A Ce dopant on a Si site (site 1 of 2) in GeSi2N4 (No. 11) (1 out of 8) was studied in LAK (remark: doubtful: it includes the strain energy of another functional's geometry), where its substitution energy equals 2.79 eV. Within SevenNet-0 (machine-learned potential), an Ag dopant on a Pb site in a sheet of PbSb2Te4 (1 out of 4) is found to have a substitution energy of 0.70 eV. Within r²SCAN, Zr substituting for Sc in rock-salt ScP (Fm-3m) (1 in 16) is found to have a substitution energy of 0.05 eV. A Pb dopant on a Sn site in Au5Sn (No. 155) (1 out of 4) was studied in GGA-PBE (remark: doubtful: it includes the strain energy of another functional's geometry), where its substitution energy equals 0.47 eV. Within r²SCAN, B substituting for Si (site 1 of 4) in SiO2 (P1) (1 in 8) (remark: doubtful: it includes the strain energy of another functional's geometry) is found to have a substitution energy of 4.44 eV. Within GGA-PBE, a Fe dopant on an Al site (site 2 of 3) in In3Al3PAs5 (No. 156) (1 out of 9) (remark: doubtful) is found to have a substitution energy of 2.03 eV. An In dopant on a Mg site in MgCdTe2 (No. 160) (biaxially strained by -2% in the (0001) plane ({111} in cubic notation), substituted fraction 1/7) was studied in GGA-PBE (remark: doubtful: it includes the strain energy of another functional's geometry), where its substitution energy equals 1.51 eV. Within GGA-PBEsol, a Cd dopant on a Hg site in HgZn4Te5 (No. 82) (1 out of 4) is found to have a substitution energy of -0.47 eV. A N dopant on a S site (next to 3 W) in WMoS4 (No. 187) (1 out of 16) was studied in GGA-PBE (remark: doubtful: it includes the strain energy of another functional's geometry), where its substitution energy equals 1.39 eV. A Ta dopant on a Sn site in MoSnS4 (No. 187) (1 out of 4) was studied in PBE+D3(BJ), where its substitution energy equals -2.42 eV. A H dopant on an O site (site 3 of 3) in titanium dioxide (TiO2) (No. 20) (1 out of 24) was studied in GGA-PBE, where its substitution energy equals 5.35 eV. Within GGA-PBE, a Sb dopant on a Cd site in cadmium indate (CdIn2O4) (No. 141) (1 out of 4) (remark: doubtful: it includes the strain energy of another functional's geometry) is found to have a substitution energy of 1.31 eV.